When monoclinic Ti₅O₉ (space group C2/m, #12) (spin-orbit: if heavy) is calculated with linear response in r2SCAN, the total EPC strength is 0.59.
When rhombohedral Co₃NiSi₄ (space group R3, #146) is calculated with linear response in r2SCAN, the total EPC strength is 0.28.
We ran linear response in r2SCAN on YPt2B2C (space group I4/mmm) and found that its total EPC strength is 1.30.
We ran linear response in r2SCAN on Mg6B2N (space group P-6m2) (spin-orbit: if heavy) and found that its total EPC strength is 0.23.